First-principles data

[r2SCAN meta-GGA] TiNiGe in Pnma, +0.75% biaxial strain in the (001) plane: longest distance from Ti to its first shell of neighbours = 2.989 Å, strain normal to the (001) plane = -0.564 %
[r2SCAN meta-GGA] beta-Cu₃Ti, [010] axis strained uniaxially by -1%: longest distance from Ti to its first shell of neighbours = 2.666 Å, mean transverse strain = 0.354 %
[r2SCAN meta-GGA] orthorhombic Au₅Ti in Cmmm, at p = 20 GPa: longest distance from Ti to its first shell of neighbours = 2.819 Å, change in volume = -9.558 %
[r2SCAN meta-GGA] orthorhombic HfN₂Ti₂ in Immm: longest distance from Ti to its first shell of neighbours = 2.098 Å
[r2SCAN meta-GGA] Ti3MoIr2 in Cmmm, -0.5% biaxial strain in the (001) plane: longest distance from Ti to its first shell of neighbours = 2.701 Å, strain normal to the (001) plane = 0.529 %
[r2SCAN+D3(BJ)] Ti2HgCl4 in C2/m, at 2 GPa: longest distance from Ti to its first shell of neighbours = 2.751 Å, change in volume = -8.581 %
[r2SCAN meta-GGA] O₂Ti-II in Pbcn, [010] axis strained uniaxially by +1.2%: longest distance from Ti to its first shell of neighbours = 2.111 Å, mean transverse strain = -0.353 %
[r2SCAN meta-GGA] monoclinic AlGa₃O₈Ti in Cm, at p = 15 GPa: longest distance from Ti to its first shell of neighbours = 1.971 Å, change in volume = -8.937 %
[r2SCAN meta-GGA] Ti2Cr in Cmcm, -2.4% uniaxial strain along [010]: longest distance from Ti to its first shell of neighbours = 3.092 Å, mean transverse strain = 0.790 %
[r2SCAN meta-GGA] C54 Si₂Ti, -0.8% biaxial strain parallel to (100): longest distance from Ti to its first shell of neighbours = 2.751 Å, strain normal to the (100) plane = 0.246 %
[r2SCAN meta-GGA] TiTa3Si2 in Fmm2, +0.5% biaxial strain in the (001) plane: longest distance from Ti to its first shell of neighbours = 3.310 Å, strain normal to the (001) plane = -0.301 %